Task: estimate the r2SCAN+U result for Mg₃₀MnAlO₃₂ (space group P4/mmm).
Answer: density of electronic states at εF 0.022 per eV per atom